{"formula": "monoclinic niobium selenide (Nb2Se3)", "sg": "P2_1/m", "xc": "GGA-PBE", "density of states within about 0.2 eV of the Fermi level [states/eV per atom]": 0.493}
{"formula": "orthorhombic TiMo intermetallic", "sg": "Cmmm", "xc": "GGA-PBEsol", "density of states within about 0.2 eV of the Fermi level [states/eV per atom]": 1.145, "mean Fermi velocity [10⁵ m/s]": 4.627}
{"formula": "hexagonal scandium telluride (ScTe)", "sg": "P6_3/mmc", "case": "uniaxially strained by -1.5% along [11-20]", "xc": "GGA-PBEsol", "density of states within about 0.2 eV of the Fermi level [states/eV per atom]": 0.509, "energy relative to the unstrained cell [meV/atom]": 0.986, "uniaxial stress, positive in tension [GPa]": -0.902}
{"formula": "trigonal gold gallium selenide (AuGaSe2)", "sg": "P3m1", "xc": "GGA-PBE", "density of states within about 0.2 eV of the Fermi level [states/eV per atom]": 0.300}
{"formula": "VNbSiN", "sg": "R3m", "xc": "r²SCAN", "density of states within about 0.2 eV of the Fermi level [states/eV per atom]": 0.898, "mean Fermi velocity [10⁵ m/s]": 3.072}
{"formula": "hexagonal tantalum tungsten telluride (TaWTe4)", "sg": "P-6m2", "xc": "rev-vdW-DF2", "density of states within about 0.2 eV of the Fermi level [states/eV per atom]": 0.528}
{"formula": "orthorhombic molybdenum antimonide (MoSb2)", "sg": "Pnnm", "case": "+1.6% (001) biaxial strain", "xc": "GGA-PBE", "density of states within about 0.2 eV of the Fermi level [states/eV per atom]": 1.058}
{"formula": "Pt3Al", "sg": "Pm-3m", "case": "+0.8% biaxial strain in the (001) plane", "xc": "GGA-PBEsol", "density of states within about 0.2 eV of the Fermi level [states/eV per atom]": 0.680, "mean Fermi velocity [10⁵ m/s]": 3.821, "energy relative to the unstrained cell [meV/atom]": 1.922, "mean in-plane stress, positive in tension [GPa]": 2.600}
{"formula": "orthorhombic PdZnAl6 intermetallic", "sg": "Pmmm", "case": "uniaxially strained by -1% along [100]", "xc": "GGA-PBE", "density of states within about 0.2 eV of the Fermi level [states/eV per atom]": 0.345, "energy relative to the unstrained cell [meV/atom]": 0.559, "uniaxial stress, positive in tension [GPa]": -0.739}
{"formula": "hexagonal cobalt tin germanide (Co4SnGe)", "sg": "P-6m2", "xc": "GGA-PBEsol", "density of states within about 0.2 eV of the Fermi level [states/eV per atom]": 1.555, "spin polarisation near the Fermi level [%]": -45.86, "largest spin moment on one atom [μB]": 0.728}
{"formula": "NiSi2", "sg": "Fm-3m", "xc": "WC", "density of states within about 0.2 eV of the Fermi level [states/eV per atom]": 0.293, "mean Fermi velocity [10⁵ m/s]": 6.651}
{"formula": "Pb3GeSn2", "sg": "Imm2", "case": "+4.5% biaxial strain in the (010) plane", "xc": "r²SCAN", "density of states within about 0.2 eV of the Fermi level [states/eV per atom]": 0.213, "mean in-plane stress, positive in tension [GPa]": 2.807}